First-principles data

When Hf_i in diamond cubic elemental silicon (charge +1, spin 3/2, about Td symmetry, nucleus: Si with 4 Si at 2.35 to 2.36 Å, 6.1 Å from the atom with the most spin, mean of 24 alike) is calculated with DD-PBE0 on HSE06 geometries (remark: the isotropic part lacks core polarization), the ²⁹Si a_iso is -2.49 MHz and the anisotropic HF interaction constant b for ²⁹Si (defined by A∥ = a + 2b) is -0.29 MHz.